Calculated properties

At the r2SCAN level, Sr$_{2}$LaPuO$_{6}$ (space group No. 14) shows an absolute value of the spin moment μ$_{S}$ at the Pu site (SOC included) of 2.56 Bohr magnetons. According to r2SCAN, Ba$_{2}$SrBiO$_{6}$ (space group No. 14) has an absolute value of the spin moment μ$_{S}$ at the O site (SOC included) of 0.16 Bohr magnetons and a total spin mag. moment incl. SO coupling of 1.00 μB per formula unit.